crystal, space group, functional, result
triclinic Am2KCl8, "P-1, #2", r²SCAN+rVV10, site-projected magnetic moment of Am 5.39 μB
Li3Ga(BO3)2, P-1, DFT-r2SCAN, n-type DOS effective mass 0.64 m_0; effective density of states for electrons at room temperature 1.3e+19 cm⁻³; gap to the next-higher conduction band 1.73 eV; effective mass (holes) 8.7 m_0; valence band DOS mass 9.4 m_0; valence-band effective DOS at room temperature 7.2e+20 cm⁻³